Simulation summary

r2SCAN+rVV10 run on InGaThCl6 (space group No. 163) finished: principal component of the electric field gradient at the indium site = 1.64 ×10²¹ V/m², EFG asymmetry parameter η at the In site = 0.00, size of the In NMR quadrupolar coupling CQ = 30.7 MHz, highest In NQR frequency = 5.11 MHz, principal component of the electric field gradient at the gallium site = 0.75 ×10²¹ V/m², EFG asymmetry parameter η at the Ga site = 0.00
r2SCAN run on CuAu3Zn8 (space group No. 69) finished: principal component of the electric field gradient at the copper site = 3.16 ×10²¹ V/m², EFG asymmetry parameter η at the Cu site = 0.46, size of the Cu NMR quadrupolar coupling CQ = 16.8 MHz, highest Cu NQR frequency = 8.71 MHz
r2SCAN run on Ba2Ga2Sn3 (space group No. 12) finished: principal component of the electric field gradient at the barium site = 2.54 ×10²¹ V/m², EFG asymmetry parameter η at the Ba site = 0.86, size of the Ba NMR quadrupolar coupling CQ = 14.5 MHz, highest Ba NQR frequency = 8.08 MHz, principal component of the electric field gradient at the gallium site = 6.26 ×10²¹ V/m², EFG asymmetry parameter η at the Ga site = 0.10
r2SCAN run on SrMgPd2Ge2 (space group No. 164) finished: principal component of the electric field gradient at the strontium site = -1.86 ×10²¹ V/m², EFG asymmetry parameter η at the Sr site = 0.00, size of the Sr NMR quadrupolar coupling CQ = 13.7 MHz, highest Sr NQR frequency = 2.29 MHz, principal component of the electric field gradient at the magnesium site = 1.43 ×10²¹ V/m², EFG asymmetry parameter η at the Mg site = 0.00
r2SCAN run on Ti5Ga2Sb2 (space group Cmce) finished: principal component of the electric field gradient at the gallium site = 2.68 ×10²¹ V/m², EFG asymmetry parameter η at the Ga site = 0.01, size of the Ga NMR quadrupolar coupling CQ = 11.1 MHz, highest Ga NQR frequency = 5.54 MHz, principal component of the electric field gradient at the antimony site = 8.03 ×10²¹ V/m², EFG asymmetry parameter η at the Sb site = 0.65
r2SCAN run on La2Pd2Ga (space group P4/mbm) finished: principal component of the electric field gradient at the lanthanum site = -3.33 ×10²¹ V/m², EFG asymmetry parameter η at the La site = 0.62, size of the La NMR quadrupolar coupling CQ = 16.6 MHz, highest La NQR frequency = 3.41 MHz, principal component of the electric field gradient at the palladium site = 12.6 ×10²¹ V/m², EFG asymmetry parameter η at the Pd site = 0.62
r2SCAN run on SmMo2SbO9 (space group No. 15) finished: principal component of the electric field gradient at the antimony site = -40.0 ×10²¹ V/m², EFG asymmetry parameter η at the Sb site = 0.04, size of the Sb NMR quadrupolar coupling CQ = 525 MHz, highest Sb NQR frequency = 157 MHz
r2SCAN+U run on Ca3CoRhO6 (space group No. 15) finished: principal component of the electric field gradient at the cobalt site = 3.10 ×10²¹ V/m², EFG asymmetry parameter η at the Co site = 0.80, size of the Co NMR quadrupolar coupling CQ = 31.5 MHz, highest Co NQR frequency = 6.29 MHz, principal component of the electric field gradient at the rhodium site = 16.8 ×10²¹ V/m², EFG asymmetry parameter η at the Rh site = 0.89
r2SCAN run on Sc7Sb2Te2 (space group No. 44) finished: principal component of the electric field gradient at the antimony site = -9.62 ×10²¹ V/m², EFG asymmetry parameter η at the Sb site = 0.86, size of the Sb NMR quadrupolar coupling CQ = 126 MHz, highest Sb NQR frequency = 34.2 MHz
r2SCAN run on calcium pyrovanadate (Ca2V2O7) (space group No. 12) finished: principal component of the electric field gradient at the calcium site = 2.43 ×10²¹ V/m², EFG asymmetry parameter η at the Ca site = 0.69, size of the Ca NMR quadrupolar coupling CQ = 2.40 MHz, highest Ca NQR frequency = 0.488 MHz, principal component of the electric field gradient at the vanadium site = 4.43 ×10²¹ V/m², EFG asymmetry parameter η at the V site = 0.32
r2SCAN run on Ba2PdCu2 (space group No. 12) finished: principal component of the electric field gradient at the palladium site = 7.80 ×10²¹ V/m², EFG asymmetry parameter η at the Pd site = 0.20, size of the Pd NMR quadrupolar coupling CQ = 124 MHz, highest Pd NQR frequency = 37.0 MHz
r2SCAN run on Ba3Rh2RuO9 (space group No. 160) finished: principal component of the electric field gradient at the ruthenium site = 3.11 ×10²¹ V/m², EFG asymmetry parameter η at the Ru site = 0.00, size of the Ru NMR quadrupolar coupling CQ = 34.6 MHz, highest Ru NQR frequency = 10.4 MHz